{"formula": "cesium tetraiodozincate", "sg": "Pnma", "xc": "r²SCAN+rVV10 shifted to the HSE06 gap", "onset of direct absorption at 1 per μm [eV]": 4.40, "computed onset above band gap [eV]": 0.04, "onset of direct absorption at 10 per μm [eV]": 4.75, "direct absorption at 589 nm [per μm]": 0.00, "efficiency of an ideal solar cell 0.5 μm thick by direct absorption [%]": 0.0}
{"formula": "K2Mn3Te4", "sg": "Ibam", "xc": "r²SCAN+rVV10", "electron density of states mass [m_e]": 3.1, "effective density of conduction states at 300 K [per cm³]": 1.4e+20, "distance to the next conduction band of its spin [eV]": 0.00, "hole mass [m_e]": 1.7, "hole density of states mass [m_e]": 4.2, "effective density of valence states at 300 K [per cm³]": 2.2e+20}
{"formula": "ScTaPt2Sn2", "sg": "Pmn21", "xc": "r²SCAN shifted to the HSE06 gap", "refractive index at 589 nm (along a)": 5.44, "refractive index at 589 nm (along b)": 5.91, "refractive index at 589 nm (along c)": 5.48}
{"formula": "Ti4AuAlN2", "sg": "P-6m2", "xc": "r2SCAN meta-GGA", "elastic constant (C11) [GPa]": 322, "elastic constant (C12) [GPa]": 86.0, "elastic constant (C13) [GPa]": 115, "elastic constant (C33) [GPa]": 322, "elastic constant (C44) [GPa]": 99.1}
{"formula": "CaN", "sg": "C2/m", "xc": "r²SCAN shifted to the HSE06 gap", "refractive index at 589 nm (along b)": 2.08, "refractive index at 589 nm (at 5° from c)": 1.76, "refractive index at 589 nm (nearly perpendicular to the bc plane)": 2.51}
{"formula": "SnAl2Ti3", "sg": "Cmmm", "xc": "r2SCAN meta-GGA", "sizes of spin moments (with spin-orbit coupling, Ti) [μB]": 0.47}
{"formula": "Bi2CeCs3S6", "sg": "C2/m", "xc": "r²SCAN+rVV10", "formation energy [eV/atom]": -1.34}
{"formula": "Zn2AgMg4", "sg": "R-3m", "xc": "r2SCAN meta-GGA", "field gradient Vzz (Ag) [×10²¹ V/m²]": 0.52, "field gradient's asymmetry (Ag)": 0.00, "field gradient Vzz (Zn) [×10²¹ V/m²]": -0.29, "field gradient's asymmetry (Zn)": 0.00, "quadrupole coupling size (Zn) [MHz]": 0.854, "highest NQR line (Zn) [MHz]": 0.256}
{"formula": "Sc8C3O", "sg": "R-3m", "xc": "r2SCAN meta-GGA", "field gradient Vzz (C) [×10²¹ V/m²]": 0.70, "field gradient's asymmetry (C)": 0.60, "field gradient Vzz (O) [×10²¹ V/m²]": 0.64, "field gradient's asymmetry (O)": 0.00, "quadrupole coupling size (O) [MHz]": 0.399, "highest NQR line (O) [MHz]": 0.120}
{"formula": "AgPt3", "sg": "Cmmm", "xc": "r2SCAN meta-GGA", "absorption of a small sphere in water (400 to 700 nm) [μm²/μm³]": 16, "absorption of a small sphere in water (700 to 1350 nm) [μm²/μm³]": 2.6}
{"formula": "Cs4NaAg3F12", "sg": "I4/mmm", "xc": "r2SCAN meta-GGA", "electron mass (in the ab plane) [m_e]": 5.3, "electron mass (along c) [m_e]": 0.60}
{"formula": "C9H6F3N", "sg": "P21/c", "xc": "r²SCAN+rVV10", "volume [Å³/atom]": 9.8}
{"formula": "ordered SrMg0.5Zn1.5Pt2", "sg": "P-4m2", "xc": "r2SCAN meta-GGA", "states at the Fermi level [per eV per atom]": 0.34}
{"formula": "GaNiNd3S7", "sg": "P63", "xc": "r2SCAN meta-GGA", "electrons per atom (filled shells, S 3p)": 4.7, "band centre from the valence band top (filled shells, S 3p) [eV]": -2.28}
{"formula": "Cr2MoSi6", "sg": "C222", "xc": "r2SCAN meta-GGA", "volume [Å³/atom]": 12.2}
{"formula": "SnAu5Mg6", "sg": "Immm", "xc": "r2SCAN meta-GGA", "absorption of a small sphere in water (400 to 700 nm) [μm²/μm³]": 7.5, "absorption of a small sphere in water (700 to 1350 nm) [μm²/μm³]": 1.5}